amorphous Si3N4 surface terminated with 4.3 NH2 and 4.3 NH per nm², etch step (*N)2SiF2 + HF(g) + HF(g) → (*N)SiF3 + *NH + HF(g) (HF breaking the Si-N back bond, with a second HF as the proton's relay; once the site has reacted with 1 HF), at the Si that starts bonded to F at 1.59, F at 1.61, N at 1.73 and N at 1.75 Å, whose 1.73 Å bond breaks, 1.16 nm² cell | r2SCAN+rVV10 (remark: its edge-sharing tetrahedra may be unusually reactive; one patch of a glass that a learned potential made; one site of one small amorphous model; the surface is metastable, as it has a lower form) | highest occupied orbital energy ε_HOMO of the slab relative to E_vac (post-step, any volatile product removed) -4.93 eV | slab LUMO energy vs. vacuum after reaction, with any gas-phase product removed -0.89 eV | Δμ_⊥ per cell (outward positive, post-step minus pre-step surface, any gas product gone) -0.01 e Å
GaN, Ca-on-Ga substitution, net spin 1 μB at charge 0 and 0 μB at charge -1 | HSE06 (remark: such values missed their lab check) | 1D effective phonon energy ħΩ, charge 0, 0/-1 CCD 30 meV | structural relaxation energy of the q = -1 state from the atomic positions of the q = 0 state 0.63 eV | S_HR in charge state -1, from the geometry of charge state 0 16 | 1D effective phonon energy ħΩ, charge -1, 0/-1 CCD 34 meV | emission linewidth at 0 K for electron capture by the 0 charge state 0.41 eV
two H trapped at one O vacancy in amorphous Ga–Zn–O with an Ga:Zn cation ratio of 1:2 | r²SCAN (remark: a learned potential made the glass; not checked against measurements) | σ of the lowest single-hop E_m over sites (H transfer from metal to metal, charge 0) 0.24 eV | site-to-site standard deviation of the lowest single-hop barrier from two metal-bound H atoms to one metal-bound H and a hydroxyl group in charge state 0 0.33 eV | standard deviation across sites of the lowest single-step barrier for H2 formation from two metal-bound H atoms in charge state 0 0.40 eV
P impurity at the bcc Mo Σ5 (310)[001] symmetric tilt GB, 1.27 solute atoms per nm² | RPBE (remark: the same calculation in r2SCAN missed its lab check) | E_seg at the most stable site (reference: most stable site in bulk Mo, negative = bound) -1.56 eV
atomic N adsorbed on α-cristobalite SiO2(101) with 2.4 OSiMe3 and 2.4 OH per nm², coverage 0.61 per nm², reacted: CH3N (with CH3 from the surface, on Si) | r2SCAN+rVV10 (remark: not checked against measurements; one of several forms of this termination; other products may be lower) | reactive adsorption energy from the gas (negative if exothermic) -3.65 eV
polar o-ZrO2 with 3.12% of the cations replaced by Ba and 1.56% of the O sites left vacant as compensation, (111) film at -2% biaxial strain, one quasi-random Zr31BaO63 cell, uniform polarization reversal with oxygen crossing the cation planes, through Pbcm | PBEsol (remark: the same calculation in r2SCAN+rVV10 missed its lab check; real films switch at far lower fields) | intrinsic coercive field for forward switching, from the steepest slope of the energy path 14.2 MV/cm | backward intrinsic coercive field (maximum-slope estimate from the switching path) 16.7 MV/cm
wurtzite CuI, 180° domain wall, (10-10) wall plane, the zigzag inversion boundary IDB*, at +3% biaxial strain across the polar axis | r2SCAN+rVV10 | ⟨d(Cu)⟩ in the domain interior 2.623 Å | mean bond length of Cu at the wall 2.664 Å | mean copper bond length at the transition state of the moving domain wall 2.610 Å
hydroxylated monoclinic HfO2(-111) bearing 2.3 μ1-OH, 2.3 bridging OH and 2.3 H2O per nm², etch step *Hf + *OH + HF(g) + NH3(g) → *Hf-F + H2O(g) + NH3(g) (HF turning OH into H2O, with NH3 as the proton's relay), 1.31 nm² cell | r2SCAN+rVV10 (remark: not checked against measurements; the product is barely a minimum) | reaction energy from the separated reactants to the adsorbed products, before desorption -2.15 eV
pair of neutral Y and Ru atoms in vacuum, lowest electronic state found, head-on collision, by centre-of-mass energy | scalar-relativistic Hartree-Fock (remark: not checked against measurements) | distance of closest approach at 3 eV 1.827 Å | distance of closest approach at 10 eV 1.581 Å | distance of closest approach at 30 eV 1.369 Å | distance of closest approach at 100 eV 1.126 Å | distance of closest approach at 300 eV 0.907 Å | distance of closest approach at 1000 eV 0.667 Å
TiSi2 (Fddd, No. 70), C54 structure, axes b < a < c, in tension along [110], other stresses relaxed | r²SCAN | true tensile stress σ at ε = 14% 22.9 GPa | true tensile stress σ at ε = 14.6% 23.0 GPa | true tensile stress σ at ε = 15% 22.8 GPa | true tensile stress σ at ε = 15.3% 22.8 GPa | true tensile stress σ at ε = 15.6% 22.0 GPa | true tensile stress σ at ε = 16.2% 21.2 GPa
Zn and W co-doped wurtzite AlN (25% and 8.33% of cation sites, respectively), stress-free, one quasi-random Al32Zn12W4N48 cell | r2SCAN+rVV10 | effective coordination number of aluminum 3.8 | mean bond length of aluminum atoms 1.886 Å | effective coordination number of tungsten 3.9 | mean bond length of tungsten atoms 1.871 Å | effective coordination number of zinc 3.6 | mean bond length of zinc atoms 2.006 Å
nitrogen ingress at the (0001) face of ruthenium, 1.7 N atoms/nm², from its most stable site on the surface to that up to 2.15 Å deep | rev-vdW-DF2 | overall energy barrier without zero-point correction 2.77 eV | zero-point energy (ZPE) contribution to the activation barrier -0.01 eV | pre-exponential factor at 300 °C 6.9e+12 s⁻¹
CsRu2As2 (I4/mmm, No. 139), r2SCAN structure | r²SCAN | Sharvin conductance per unit area through the (001) plane 0.131 ×10¹⁵ S/m² | Sharvin conductance per unit area through the (100) plane 0.403 ×10¹⁵ S/m² | Sharvin conductance per unit area through the (110) plane 0.410 ×10¹⁵ S/m² | Sharvin conductance per unit area through the (101) plane 0.396 ×10¹⁵ S/m² | Sharvin conductance per unit area through the (111) plane 0.408 ×10¹⁵ S/m²
bare TiN(100), Hf atom (bonded to 4 Br, and to N of the surface) of intact adsorbed HfBr4, coverage 0.86 per nm² | PBEsol ΔSCF on r2SCAN+rVV10 geometries (remark: not checked against measurements; less sure for a transition metal in a compound) | XPS chemical shift of Hf 4f7/2 vs. Hf bonded to 4 Br in HfBr4(g) (adsorbate-free surface work function added) -4.91 eV
amorphous In-Ga-Zn-O (In:Ga:Zn = 2:1:2), Ga atom (neighbours O at 1.84, 1.85 and 1.89 Å; nearest metal Zn at 3.09 Å; 1.8 Å from the defect) with the most spin in its sphere at an O vacancy (charge +1; the missing O was bonded to 2 In, 1 Ga and 1 Zn; nearest metals Ga at 1.8 Å, Zn at 1.9 Å, In at 2.7 Å, In at 2.7 Å and Zn at 3.3 Å) | r²SCAN (remark: a learned potential made the glass; this form is never the stable one in HSE06) | s-projected atomic spin population (PAW sphere) 0.049 electrons | p contribution to the atom's net spin in its projector augmented-wave (PAW) sphere 0.065 electrons | d contribution to the atomic spin moment inside the PAW sphere 0.012 electrons
pristine Cu(100), reaction HfCl4 → HfCl3* + Cl*, 1.01 nm² cell | rev-vdW-DF2//r2SCAN+rVV10 (remark: not checked against measurements) | ΔE_r for forming the adsorbed products from the non-interacting reactants -0.89 eV
reaction Co(CH3N(CH3)CH2CHN(CH3)CH3)* → Co* + CH3N(CH3)CH2CHN(CH3)CH3* on Al/Co-terminated CoAl(110) | harmonic transition-state theory on RPBE//rev-vdW-DF2 | log10 k_f(200 °C) in s⁻¹ -5.1 | log10 k_f(300 °C) in s⁻¹ -2.1 | log10 k_f(400 °C) in s⁻¹ -0.1
reaction IrCp(CO)* → Ir(CO)* + (Cp)* on Ir(211) | optB88-vdW//rev-vdW-DF2 (remark: this method puts whole depositions too far uphill) | energy change of the surface reaction, each species adsorbed on its own -0.44 eV
reaction in which aqueous F⁻ cleaves the Si-Cl bond of SiH3-Cl, 3 further explicit waters, etchant at 1 mol/L, associative path | DLPNO-CCSD(T)/CBS//B3LYP-D4 plus ωB97M-V/SMD solvation (remark: this method missed its lab check; no saddle was found, so a constrained structure stands in for it; in ωB97M-V/SMD it lies below a neighboring minimum, so is no barrier from that side) | ΔG_TS1 relative to the sum of the isolated reactants (Si–F bond making, T = 25 °C) 29.8 kJ/mol
hydrogenated a-SiCN containing 39 atom % H (Si36N22C28H54 supercell), reaction Si-N + H2S → Si-SH + H-N of one molecule with one Si-N bond, mean over 3 typical bonds | r2SCAN on r2SCAN+rVV10 geometries (remark: barely checked against measurements; the glass is a bond-switching model; probably about 0.2 eV too low, to judge by coupled cluster on molecules; many such bonds gave no path; at some sites the attacked bond doesn't fully break) | reaction barrier measured from the molecule's most stable state beside the bond 1.75 eV
an isolated pair of neutral K and Tl atoms, lowest electronic state found, classical scattering by the repulsive part of the potential, K striking Tl at rest, by laboratory energy | scalar-relativistic r2SCAN (remark: not checked against measurements) | nuclear stopping cross section at 119 eV 155 eV Å² | nuclear stopping cross section at 357 eV 281 eV Å² | nuclear stopping cross section at 1191 eV 505 eV Å² | nuclear stopping cross section at 3574 eV 784 eV Å²
amorphous In-Ga-Zn-O (In:Ga:Zn = 1:3:6), O atom (bonded to 2 In and 1 Zn; 3.02 Å from the defect) at an O vacancy (charge 0; the missing O was bonded to 2 In, 1 Ga and 1 Zn; nearest metals Zn at 1.8 Å, In at 1.8 Å, Ga at 2.3 Å, In at 2.6 Å and Zn at 3.3 Å) | r²SCAN (remark: such values missed their lab check; a learned potential made the glass; it may ionize in a larger cell) | nuclear quadrupole coupling constant C_Q of ¹⁷O 3.12 MHz | EFG tensor asymmetry 0.82
the reaction PF2O* → PF2* + O* on Rh(111) | harmonic transition-state theory on rev-vdW-DF2 (remark: this method missed its lab check on barriers) | log10 k_f(200 °C) in s⁻¹ -2.0 | log10 k_f(300 °C) in s⁻¹ 0.6 | log10 k_f(400 °C) in s⁻¹ 2.4 | log10 of the reverse reaction rate per site in s⁻¹ at unit coverages and 300 °C 2.6
Ta(CH3)3* on Si-terminated TaSi2(10-12) | rev-vdW-DF2 (remark: the surface itself rearranges) | smallest bond length between Ta of the adsorbate and Si of the surface 2.58 Å | shortest Ta(adsorbate)–Ta(surface) bond length 2.99 Å | smallest bond length between C of the adsorbate and Ta of the surface 2.52 Å | smallest bond length between H of the adsorbate and Ta of the surface 2.20 Å | r_max(Ta–C), adsorbate-internal bonds 2.26 Å
pair of neutral C and Mo atoms in vacuum, lowest electronic state found, head-on collision, by centre-of-mass energy | scalar-relativistic LDA (remark: not checked against measurements) | distance of closest approach at 1000 eV 0.3994 Å | distance of closest approach at 3000 eV 0.2559 Å
the reaction C2* → 2 C* on Mo/N-terminated β-Mo2N(001) | rev-vdW-DF2 (remark: not checked against measurements) | energy change of the surface reaction, each species adsorbed on its own -1.55 eV
gas-phase reaction PCl → P + Cl | a collision-limit estimate on ωB97M(2)//PBE0-D3(BJ) (remark: not checked against measurements) | log₁₀ of the upper-bound high-pressure-limit rate coefficient in s⁻¹ at 200 °C -20.2 | log₁₀ of the upper-bound high-pressure-limit rate coefficient in s⁻¹ at 300 °C -14.1 | log₁₀ of the upper-bound high-pressure-limit rate coefficient in s⁻¹ at 400 °C -9.8
the transition state of the gas-phase protolysis SiH2I2 + HCOOH → SiHI2OCHO + H2, singlet path | ωB97X-D3(BJ) | abs(ν_imag) 1070 1/cm | length of the extra silicon-hydrogen bond connecting the two reaction partners 2.26 Å | MBO of the extra Si–H bond between the two reactants 0.13 | Hirshfeld group charge Q of the atoms originating from the first reactant -0.15 e
cubic Sc2O3 (Ia-3, No. 206), P interstitial | HSE06 (remark: a lower state may be missing; an unsure finite-size correction; the host's gap may be too narrow; this method missed its lab check) | transition level ε(3+/5+) measured from the VBM 2.52 eV | transition level ε(3+/5+) measured down from the CBM 3.19 eV
gas-phase reaction Ge(NH2)2(NMe2)2 → Ge(NH2)2(NMe2) + NMe2 | a collision-limit estimate on ωB97M-V//PBE0-D3(BJ) (remark: not checked against measurements) | log₁₀ of the upper-bound high-pressure-limit rate coefficient in s⁻¹ at 200 °C -13.1 | log₁₀ of the upper-bound high-pressure-limit rate coefficient in s⁻¹ at 300 °C -7.3 | log₁₀ of the upper-bound high-pressure-limit rate coefficient in s⁻¹ at 400 °C -3.2
amorphous In-Zn oxide (In:Zn = 1:1), O atom (bonded to 1 In and 3 Zn; 3.10 Å from the defect) at interstitial H (charge -1; as a hydroxyl; nearest metals In at 2.6 Å, In at 2.6 Å, Zn at 2.7 Å, In at 2.7 Å and In at 2.9 Å) | r²SCAN (remark: such values missed their lab check; a learned potential made the glass; it may ionize in a larger cell; metals trap two of the electrons, and in HSE06 such forms are almost never as stable as charge +1; the sign means little, as η is near 1) | nuclear quadrupole coupling constant C_Q of ¹⁷O -2.59 MHz | EFG tensor asymmetry 0.94
Al-doped monoclinic Hf0.5Zr0.5O2 (P21/c) with Al on 6.25% of cation sites and charge-compensating vacancies on 1.56% of O sites, clamped to the polar phase's (001) plane at +2% biaxial strain, in its own lowest orientation, one quasi-random Hf15Zr15Al2O63 cell | LDA (remark: not checked against measurements) | tr(ε^S)/3 (static, relative) 18.0 | clamped out-of-plane static permittivity, with the long and twofold axes both in the film plane 20.3 | ⟨ε_∞⟩ 5.00 | smallest principal value of ε_r^S (static) 15.3 | intermediate principal value of the clamped static dielectric tensor 18.2 | largest eigenvalue of the static dielectric tensor at fixed strain 20.4